DFT results

r2SCAN+rVV10 with HSE06 band edges run on Ama2 Sr2GeSe4(100) on I-42m Cu2CdSiTe4(110) finished: band offset VBM(Sr2GeSe4) − VBM(Cu2CdSiTe4) = -0.48 eV, band offset CBM(Sr2GeSe4) − CBM(Cu2CdSiTe4) = 1.02 eV